{"compound": "baddeleyite-type hafnium dioxide", "system": "Mg_Hf–Sc_Hf", "method": "PBE0", "binding energy (positive if they attract) (Mg_Hf(0) + Sc_Hf(-1) → Mg_Hf–Sc_Hf(-1)) [eV]": 0.30, "binding energy (positive if they attract) (Mg_Hf(-2) + Sc_Hf(-1) → Mg_Hf–Sc_Hf(-3)) [eV]": -0.35}
{"compound": "monoclinic ZrO2", "space_group": "P21/c", "system": "Sc on Zr's site next to Ta on Zr's site", "method": "HSE06 hybrid DFT", "binding energy (positive if they attract) (Fermi level at mid-gap) [eV]": 0.24, "binding energy (positive if they attract) (Fermi level at the conduction band's bottom) [eV]": 0.04, "binding energy (positive if they attract) (between neutral defects) [eV]": 4.23}